Simulation summary

bare TiN(100) slab, tricarbonyl(trimethylenemethane)ruthenium adsorbed on a full inhibitor layer of phenol (bound by phenol → C6H5O* + ½ H2; 5.6 per nm²), less one molecule per cell,, slab cell with a surface area of 1.78 nm² by r2SCAN+rVV10 => nearest-neighbour distance from the molecule's C to inhibitor H 2.76 Å, elevation of the precursor's Ru above the highest non-hydrogen atom of the undisturbed layer 3.8 Å, total Bader charge of the adsorbed molecule -0.02 e
clean W(110) surface, Mo(C6H6)2 adsorbed on a full inhibitor layer of butanethiol (bound by BuSH → C4H9S* + ½ H2; 6.1 per nm²), less one molecule per cell,, slab cell with a surface area of 1.48 nm² by r2SCAN+rVV10 (remark: the reference layer relaxed to a lower form) => nearest-neighbour distance from the molecule's C to inhibitor H 2.58 Å, elevation of the precursor's Mo above the highest non-hydrogen atom of the undisturbed layer 2.4 Å, total Bader charge of the adsorbed molecule 0.02 e
amorphous HfO2 with 6.7 OH per nm², tricarbonyl(trimethylenemethane)ruthenium adsorbed on a full inhibitor layer of ethanol (bound by EtOH + OH* → C2H5O* + H2O; 5.9 per nm²), 1.19 nm² cell by r2SCAN+rVV10 (remark: one patch of a glass that a learned potential made) => nearest-neighbour distance from the molecule's C to inhibitor H 2.65 Å, elevation of the precursor's Ru above the highest non-hydrogen atom of the undisturbed layer 0.8 Å, total Bader charge of the adsorbed molecule 0.00 e